Simulation summary

rev-vdW-DF2 gives the reaction Ru(hfac)2(CO)2* + O* → Ru(hfac)2(CO)* + CO2* on Ru(0001) precovered with 5.0 O per nm² (1.59 nm² cell, hfac: hexafluoroacetylacetonate) (remark: the barrier may be too high, as the path starts above the reactants' lowest state; a lower path, on which other bonds change too, may exist) a stretched Ru-C bond length in the TS geometry (bond breaking) of 2.09 Å, a dTS(C-O), forming bond of 1.69 Å, a magnitude of the imaginary frequency at the transition state in the rigid-slab approximation of 395 cm⁻¹, a net Bader charge of the adsorbate at the transition state of -1.86 e and a zero-point energy correction to the forward activation energy of -0.03 eV.

rev-vdW-DF2 predicts that the step Ru(CH2C(CH)CH2)* → Ru* + CH2C(CH)CH2* on the Al/Ru-terminated RuAl(110) surface (remark: the barrier may be far too high, as the path may not begin at the reactant's lowest pose) has a stretched Ru-C bond length in the TS geometry (bond breaking) of 3.01 Å, a magnitude of the imaginary frequency at the transition state in the rigid-slab approximation of 119 cm⁻¹, a net Bader charge of the adsorbate at the transition state of -1.44 e and a zero-point energy correction to the forward activation energy of 0.00 eV.